DFT results

formula  space group  system  theory  remark  defect formation energy [eV]
ordered Ge2.5Si0.5N4  No. 82  neutral silicon self-interstitial, 28-atom cell, from the pure elements  revPBE+D3(BJ)  doubtful: it includes the strain energy of another functional's geometry  4.30
nickel thiogallate  -  neutral missing nickel atom in a sheet, 28-atom cell, from the pure elements  MACE-MPA-0 (machine-learned potential)  -  1.09
ZrTiN2  Pmmn  neutral N vacancy (next to 4 Ti and 2 Zr), 32-atom cell, from the pure elements  DFT-PBEsol  -  3.13
alpha-aluminium trifluoride  No. 167  neutral missing aluminum atom, 32-atom cell, Al-rich  DFT (LDA)  doubtful: it includes the strain energy of another functional's geometry  18.66
paraelectric caesium dihydrogen phosphate  -  neutral missing cesium atom, 32-atom cell, from the pure elements  PBE+D3(BJ)  doubtful: it includes the strain energy of another functional's geometry  5.70
CuAl2SiN4  P-6m2  neutral Al-on-Cu antisite, 32-atom cell, from the pure elements  RPBE  doubtful: it includes the strain energy of another functional's geometry  -4.16
lithium iron arsenide  No. 129  neutral missing arsenic atom, 24-atom cell, from the pure elements  SCAN  doubtful: it includes the strain energy of another functional's geometry  1.62
Ge3SSeTe  No. 156  neutral tellurium on the selenium site, 24-atom cell, from the pure elements  DFT (LDA)  doubtful: it includes the strain energy of another functional's geometry  0.40
gallium monosulfide  -  neutral missing sulfur atom in a sheet, 36-atom cell, Ga-rich  PBE+D3(BJ)  doubtful: it includes the strain energy of another functional's geometry  1.74
CrCsF6KRb  No. 216  neutral cesium on the rubidium site, 40-atom cell, from the pure elements  DFT-r2SCAN  -  -0.15
Ge2HfO8Zr  No. 82  neutral missing germanium atom (site 1 of 2), 24-atom cell, from the pure elements  DFT-PBEsol  -  11.32
BaPd2PAs  P4/mmm  neutral P vacancy, 30-atom cell, from the pure elements  MACE-MPA-0 (machine-learned potential)  -  1.27
Al3Pd5  No. 55  neutral aluminum on the palladium site (next to 6 Al and 7 Pd), 32-atom cell, Al-rich  PET-OMat-S (machine-learned potential)  -  -0.42
ordered Si0.5Ge0.5  No. 51  neutral copper in an interstitial position, 32-atom cell, Si-rich  AM05  doubtful: it includes the strain energy of another functional's geometry  1.80
Cd3S2Te4Zn3  No. 156  neutral tellurium on the sulfur site (next to 4 Cd), 36-atom cell, from the pure elements  PET-OMAD-S (machine-learned potential)  -  0.50
Hf2ZrSe6  P-3m1  neutral Hf-on-Zr antisite, 36-atom cell, from the pure elements  PBE+D3(BJ)  -  0.02
dichromium tritelluride  No. 148  neutral missing chromium atom (7-fold site), 30-atom cell, Te-rich  DFT (LDA)  -  -0.13
Ni17Th2  No. 194  neutral missing thorium atom (20-fold site), 38-atom cell, Th-rich  DFT-r2SCAN  -  5.65
S4SnTi  No. 10  neutral missing tin atom, 24-atom cell, from the pure elements  SevenNet-l3i5 (machine-learned potential)  doubtful: it includes the strain energy of another functional's geometry  2.81
Mo4SSeTe6  Pm  neutral Te vacancy (site 4 of 6), 24-atom cell, from the pure elements  r2SCAN+rVV10  doubtful: it includes the strain energy of another functional's geometry  2.62
GaAl2PAs2  P3m1  neutral Ga vacancy, 24-atom cell, from the pure elements  MACE-MPA-0 (machine-learned potential)  -  3.09
Al4As2PSb  No. 6  neutral missing aluminum atom (next to 3 As and 1 Sb), 32-atom cell, from the pure elements  DFT (LDA)  doubtful: it includes the strain energy of another functional's geometry  3.01
MgO6Sn3Zn2  No. 6  neutral oxygen self-interstitial, 24-atom cell, from the pure elements  vdW-DF-C09  doubtful: it includes the strain energy of another functional's geometry  -2.85
Ti2Mo2CN  I-4m2  neutral Ti vacancy, 30-atom cell, from the pure elements  DFT-PBE  -  3.24